First-principles data

otherwise adsorbate-free Si(001)-(2×1) capped by one monolayer of Ge, reaction SiH2* → Si* + H2(g) (elimination from an adsorbed fragment; the group's H leaves with one of its own H atoms) bridging neighbouring atoms of two dimers in one row (Ge and Ge), 2.36 nm² simulation cell; r2SCAN+rVV10 (remark: not checked against measurements; the reference surface relaxed to a lower form); reaction energy to the separated products 1.09 eV; energy change of reaction up to the adsorbed products 1.08 eV; product desorption energy 0.01 eV
polar orthorhombic (space group No. 29) HfO2 co-substituted with Al (6.25% of cation sites) and Ti (3.12% of cation sites) plus compensating O-site vacancies (1.56% of O sites), fully relaxed Hf29Al2TiO63 supercell, one special quasi-random structure; HSE06; mean static dielectric constant at fixed strain 24.3; ε11^S (static, a = long axis) 18.8; strain-clamped static dielectric constant εbb 25.3; static dielectric constant along the polar c axis at fixed strain 28.8
Rh (rhodium metal) in Fm-3m, substitutional-interstitial Al-C pair (Al on the Rh site), supercell size: 108 sites; RPBE on rescaled r2SCAN geometries (remark: not checked against measurements; only an order of magnitude, with no vibrational entropy); common logarithm of the equilibrium pair formation constant at 100 °C (pairs over the product of unbound solutes, each normalised per host atom, at infinite dilution) 2.5; common logarithm of the equilibrium pair formation constant at 400 °C (pairs over the product of unbound solutes, each normalised per host atom, at infinite dilution) 2.0
polar orthorhombic (space group No. 29) Hf0.5Zr0.5O2 co-substituted with Y (6.25% of cation sites) and Gd (6.25% of cation sites) plus compensating O-site vacancies (3.12% of O sites), no applied stress, random alloy modelled by one Hf14Zr14Y2Gd2O62 SQS, single-domain, axis convention: 1 the longest axis, 3 parallel to P on the fluorite-referenced branch; LDA (remark: not checked against measurements); piezoelectric constant e33 -0.87 C m⁻²; piezoelectric constant e31 0.45 C m⁻²; piezoelectric constant e32 -1.11 C m⁻²; piezoelectric constant e15 0.29 C m⁻²; piezoelectric constant e24 0.90 C m⁻²
H atom elimination from RuO2H upon gas-phase electron capture to leave the RuO2⁻ anion; r2SCAN-D4//ωB97X-D3(BJ) (remark: not checked against measurements); thermochemical onset at 0 K 0.68 eV
EtCp adsorbed on Co/Si-terminated CoSi2(110); rev-vdW-DF2 (remark: this method missed its lab check); formation energy relative to CH4(g) and H2(g) 6.04 eV
C2H6-adsorbed hydroxylated anatase TiO2 (001) surface, 4.7 terminal OH groups/nm², molecular adsorption, coverage 0.78 nm⁻²; r2SCAN+rVV10 (remark: the real surface's reconstruction is left out); net Bader charge of the adsorbate 0.01 e; vacuum level shift ΔE_vac due to adsorption -0.10 eV
clean Mo(110) compared with amorphous SiO2 with an OH density of 4.1 nm⁻², initial uptake of tricarbonyl(trimethylenemethane)ruthenium after the inhibitor pyridine (100 Pa; a full layer wherever it stays), under 10 Pa of precursor; transition-state theory on rev-vdW-DF2//r2SCAN+rVV10 (no better than guessing on published processes) (remark: this method missed its lab check on sticking probabilities; first steps on ideal surfaces, not a film's selectivity; one patch of a glass that a learned potential made; the reference surface relaxed to a lower form; the slab has a lower form; this approach missed its lab check on selectivity; uptake on Mo(110) may be too high); base-10 logarithm of the uptake rate on Mo(110) relative to SiO2 at 150 °C -20.5